Calculations on MgZnSe2 [R-3m] with DFT-LDA yield a formation energy of -0.86 eV per atom.
Calculations on Pt<sub>3</sub>Se<sub>2</sub>Te<sub>4</sub> [C2/m, no. 12] (ordered C2/m structure with 39% unlike-atom pairs) with optB88-vdW (remark: doubtful: it includes the strain energy of another functional's geometry) yield a formation energy of -0.23 eV per atom.
With DFT (PBEsol), we obtain for Ag6MgO4 [P63mc] (remark: doubtful: it includes the strain energy of another functional's geometry) a formation energy of -0.36 eV per atom.
With SevenNet-l3i5 (machine-learned potential), we obtain for TiMoN<sub>2</sub> [Pmm2, no. 25] a formation energy of -1.01 eV per atom.
Calculations on Cr<sub>10</sub>FeSb<sub>6</sub> [P-31m, no. 162] with DFT (PBE) yield a formation energy of 0.38 eV per atom.
With DFT (PBEsol), we obtain for Ga<sub>4</sub>AlP<sub>5</sub> [R3m, no. 160] a formation energy of -0.44 eV per atom.
Calculations on Mg<sub>4</sub>CdZnO<sub>6</sub> [P2/m, no. 10] with PBEsol+D3 (remark: doubtful: it includes the strain energy of another functional's geometry) yield a formation energy of -2.27 eV per atom.
Calculations on TlSbZr2O6 [Amm2] with DFT (PBE) (remark: doubtful: it includes the strain energy of another functional's geometry) yield a formation energy of -2.33 eV per atom.